Calculated properties

We ran r2SCAN on Y2RhGa (Fm-3m) and found that its magnetization M is 0.00 μ_B/atom.

We ran r2SCAN on the (110) facet of Bi3AlO6 (Cmc21) and found that its ionization energy is 5.56 eV.

When ErPtP (P-6m2) is calculated with r2SCAN, the heat of formation is -1.51 eV per atom.

We ran HSE06 with spin-orbit coupling where it matters, at 300 K on orthorhombic strontium metaplumbate (Pnma) and found that its conduction-band DOS effective mass from HSE06 is 0.45 mₑ.

We ran r²SCAN with independent particles and G0W0's gap on beta-tantalum oxide nitride (gap: G0W0, wavelength: 589, thickness: 500) and found that its spread of the absorption onset energy E_onset between polarisations is 0.21 eV, its optical absorption coefficient α at 589 nm is 0.00 per μm, its maximum theoretical power conversion efficiency (PCE) of a solar absorber layer 500 nm thick is 2.0 %, its independent-particle electronic dielectric constant is 7.27 and its reciprocal dispersive power is 15.4.

When CsDyS2 (R-3m) is calculated with optB86b-vdW (remark: 4f moments left out), the magnetization M is 0.00 μ_B/atom.

We ran r2SCAN on the (011) surface of MnP-type IrSi (Pnma) (remark: on (011), next to Ir) and found that its EFS(H2 dissociation, adjacent fragments, r²SCAN) is -0.24 eV.

When the (102) facet of Al2SiS (I-42d) is calculated with r2SCAN, the specific surface energy is 0.89 J m⁻².

Experimentally, MgSe (F-43m) has a band gap of 4.0 eV (zincblende). When zinc-blende magnesium selenide (F-43m) is calculated with HSE06, the calculated direct gap Eg^dir is 3.68 eV and the calculated energy gap including spin-orbit interaction is 3.54 eV.

We ran r2SCAN on the (111) facet of SmPd3S4 (Pm-3n) and found that its specific surface energy is 0.88 J m⁻².

We ran r²SCAN+rVV10 on Ag2In2SeS3 (C2) and found that its V/N is 25.0 Å³/atom.

When a neutral O vacancy in RuO2 (P42/mnm) is calculated with r²SCAN with the RPA's correction, the RPA-corrected oxygen vacancy formation energy is 3.79 eV.